crystal & space group & system & method & result & lab value \\
\hline
PbAl2TiO6 & I-42m & - & mBJ & reciprocal of the direction-averaged inverse hole effective mass 0.909 m_e & - \\
Cd3Zn3STe5 & Cm & -1% (001) biaxial strain & DFT-PBEsol & reciprocal of the direction-averaged inverse hole effective mass 0.184 m_e; strain-induced change in total energy 1.870 meV atom⁻¹; half-trace of the in-plane stress tensor (compression negative) -0.916 GPa & - \\
brookite TiO2 & - & -3% strain applied along the [010] axis & DFT-PBE & reciprocal of the direction-averaged inverse hole effective mass 1.587 m_e; strain-induced change in total energy 5.526 meV atom⁻¹; axial stress under uniaxial loading (tensile positive) -5.095 GPa & unstrained TiO2 (anatase, I41/amd): hole mass = 0.8 m_e (298 K) \\
Sc2SeTe2 & - & sheet & DFT-PBEsol & reciprocal of the direction-averaged inverse hole effective mass 0.170 m_e & - \\